## IrRhCdAl (F-43m, no. 216)
HSE results
incompressibility: 201 GPa

## Ag7Cu (Fmmm, no. 69)
GGA-PBEsol results
incompressibility: 123 GPa

## BaScAu2Ga2 (P-3m1, no. 164)
PET-OMAD-S (machine-learned potential) results
incompressibility: 68 GPa

## NbAgNi4 (F-43m)
HSE results
incompressibility: 209 GPa